First-principles data

Crystal; Space group; Functional; Remark; Formation energy [eV/atom]; measured
rhombohedral AuGaSSe; R3m, No. 160; PBE+D4; doubtful: it includes the strain energy of another functional's geometry; -0.28; -
rhombohedral Hf2VWMn4; R-3m, No. 166; revPBE; doubtful: it includes the strain energy of another functional's geometry; -0.05; -
Ag2Cl3; R-3c; SevenNet-l3i5 (machine-learned potential); -; -0.44; -
monoclinic Y2GeSiO7; Cm, No. 8; vdW-DF-cx; doubtful: it includes the strain energy of another functional's geometry; -3.01; -
Ta2TiC3; I4/mmm; PBEsol; -; -0.80; -
WMoRu3Co3; Pm; SevenNet-l3i5 (machine-learned potential); -; -0.07; -
orthorhombic Zr2TaNb2N5; Imm2, No. 44; r2SCAN; -; -1.46; -
orthorhombic FeCo2Pt; Pmmm, No. 47; PET-OMat-S (machine-learned potential); -; -0.04; -
ThP2; P4/nmm; r2SCAN; -; -1.18; -
SnMoS4; Imma; PET-MAD-S 1.6 (machine-learned potential); -; -0.58; -
monoclinic CuSn2GeO4; Cm, No. 8; rev-vdW-DF2; -; -1.03; -
trigonal Au2CuIn; P3m1, No. 156; PW91; doubtful: it includes the strain energy of another functional's geometry; 0.08; -
PtSTe; P-6m2; PBE+D3(BJ); -; 0.00; -
tetragonal YbSnWO6; P4mm, No. 99; PBEsol; -; -2.37; -
YAg2P2; I4/mmm; vdW-DF; -; -0.40; -
orthorhombic Ba4MgZr5O15; Cmmm, No. 65; MACE-MPA-0 (machine-learned potential); -; -3.22; -
IrNiSi2; Pmc21; r2SCAN; doubtful: it includes the strain energy of another functional's geometry; -0.61; -
hexagonal Zr3C2; P63/mmc, No. 194; PET-MAD-S 1.6 (machine-learned potential); -; -0.81; -
hexagonal FeAs; P63/mmc, No. 194; PBE; not the ground state; -0.13; FeAs (westerveldite, Pnma): formation enthalpy = -43.51 kJ/mol (298.15 K)
orthorhombic IrC; Pnma, No. 62; LAK; doubtful: it includes the strain energy of another functional's geometry; 0.75; -
Pb2ZrTiO6; Amm2; revTPSS; doubtful: it includes the strain energy of another functional's geometry; -2.39; -
tetragonal ordered ZnS0.8Te0.2; I-4m2, No. 119; PBE; -; -0.70; -
monoclinic ordered In0.5Ga0.5As; Cm, No. 8; LDA; -; -0.26; -
In3GaP4; P-43m; PBE; -; -0.26; -